Computed values

Si$_{2}$CGe in P3m1 was studied in DFT-PBEsol, where its density of states within about 0.4 eV of the Fermi energy equals 0.243 states/eV per atom.

a (11$\bar{2}$0)-oriented Sn$_{2}$GeSeTe$_{2}$ surface in P3m1 (8.5 Å slab) was studied in TPSS (remark: doubtful: it includes the strain energy of another functional's geometry), where its E$_{surf}$ equals 0.22 J m-2.